Cr5Ga (Cmmm) / DFT-r2SCAN / volume per atom 13.3 Å^3/atom